Calculated properties

cubic MgLu$_{3}$N (Pm-3m, No. 221)
functional: MACE-MPA-0 (machine-learned potential)
formation energy: -0.76 eV/atom

tetragonal TiCuGa$_{2}$ (P4/mmm, No. 123)
functional: r2SCAN+D3(BJ)-ATM
formation energy: -0.42 eV/atom

orthorhombic Nb$_{6}$MoW$_{2}$Pt$_{3}$ (Immm, No. 71)
functional: PET-OMat-S (machine-learned potential)
formation energy: -0.16 eV/atom

rhombohedral Hg$_{7}$STe$_{6}$ (R-3m, No. 166)
functional: SevenNet-0 (machine-learned potential)
formation energy: -0.02 eV/atom